DFT results

HSE06 hybrid DFT run on monoclinic hafnium dioxide in P21/c, No. 14, Sc_Hf–Si_Hf center (remark: some electrons of Sc_Hf–Si_Hf(-3) may be the host's own; some electrons of Si_Hf(-2) may be the host's own) finished: binding energy (Sc_Hf^1- + Si_Hf^2- -> (Sc_Hf–Si_Hf)^3-, energy released on pairing) = -0.16 eV